Calculated properties

[r2SCAN] TaFeGa (Imma, #74): DOS at the Fermi level (SOC included) = 0.46 per eV per atom